| crystal | symmetry | system | functional | remark | result |
|---|---|---|---|---|---|
| TaNb3N4 | Pmm2 | neutral Ta vacancy, 32-atom cell | DFT (r2SCAN) | - | density of states N(E) averaged over approximately E_F ± 0.4 eV 0.238 states/eV per atom |
| orthorhombic WRe | #65 | substitutional Mn on the W site (MnW), 25% Mn | DFT-LDA | - | density of states N(E) averaged over approximately E_F ± 0.4 eV 0.870 states/eV per atom; DOS spin polarization near E_F 10.00 %; total magnetic moment per cell 2.499 μB; largest single-site spin moment (m_max) 2.420 μB |
| monoclinic TaNb2MoAs8 | #8 | - | DFT (PBE) | - | density of states N(E) averaged over approximately E_F ± 0.4 eV 0.287 states/eV per atom |
| Laves phase CsBi2 | #227 | substitutional Pb on the Bi site (PbBi), 1 in 16 | TPSS | doubtful | density of states N(E) averaged over approximately E_F ± 0.4 eV 0.367 states/eV per atom |
| trigonal ordered W0.25Mo0.75N | #164 | substitutional O on the N site (ON) (next to 6 Mo), 25% O | DFT (PBE) | - | density of states N(E) averaged over approximately E_F ± 0.4 eV 0.535 states/eV per atom |
| trigonal NbSiC2 | #156 | substitutional Y on the Nb site (YNb) (site 3 of 3), 1 in 9 | DFT-LDA | - | density of states N(E) averaged over approximately E_F ± 0.4 eV 0.353 states/eV per atom |
| Fe4SbAs | P4mm | - | DFT (PBEsol) | - | density of states N(E) averaged over approximately E_F ± 0.4 eV 1.007 states/eV per atom; DOS spin polarization near E_F -37.60 %; largest single-site spin moment (m_max) 2.483 μB |
| orthorhombic ordered TiTa0.5Nb0.5Ni2Al4 | #42 | - | DFT (PBEsol) | - | density of states N(E) averaged over approximately E_F ± 0.4 eV 0.753 states/eV per atom; enthalpy of mixing ΔH_mix from the Pmm2 end members TiTaNi2Al4 and TiNbNi2Al4 -0.467 meV/atom |
| MoReSe4 | - | two-dimensional crystal | DFT-LDA | - | density of states N(E) averaged over approximately E_F ± 0.4 eV 0.367 states/eV per atom |
| cubic elemental lithium (Li) | #229 | neutral interstitial C atom (C_{i}), 54-atom cell | DFT (PBEsol) | - | density of states N(E) averaged over approximately E_F ± 0.4 eV 0.467 states/eV per atom |
| trigonal ordered CuS0.5Se0.5 | #156 | - | DFT-LDA | - | density of states N(E) averaged over approximately E_F ± 0.4 eV 0.361 states/eV per atom |
| fluorite-type cobalt disilicide | #225 | neutral interstitial B atom (B_{i}), 48-atom cell | DFT (r2SCAN) | - | density of states N(E) averaged over approximately E_F ± 0.4 eV 0.259 states/eV per atom |
| orthorhombic BaFe2S3 | #63 | - | DFT-LDA | - | density of states N(E) averaged over approximately E_F ± 0.4 eV 0.642 states/eV per atom |
| monoclinic ordered Hf0.5Ti0.5Si2 | #13 | substitutional Ta on the Ti site (TaTi), 1 in 4 | rVV10 | - | density of states N(E) averaged over approximately E_F ± 0.4 eV 0.290 states/eV per atom |
| monoclinic Hf3CN2 | #10 | - | optB88-vdW | - | density of states N(E) averaged over approximately E_F ± 0.4 eV 0.250 states/eV per atom |
| tetragonal Mo3MnAl2 | #99 | - | DFT-LDA | - | density of states N(E) averaged over approximately E_F ± 0.4 eV 0.707 states/eV per atom |